When Au<sub>2</sub>La<sub>5</sub>Pd in No. 55 is calculated with r2SCAN meta-GGA, the average volume per atom is 30.3 A^3/atom.
When Dy3Co2Ge4 in C2/m is calculated with r2SCAN meta-GGA, the average volume per atom is 18.6 A^3/atom.
We ran r2SCAN meta-GGA on AgGaPd<sub>6</sub> in No. 123 and found that its average volume per atom is 15.1 A^3/atom.
When Ga<sub>3</sub>La<sub>2</sub>RhZn<sub>4</sub> in No. 115 is calculated with r2SCAN meta-GGA, the average volume per atom is 19.2 A^3/atom.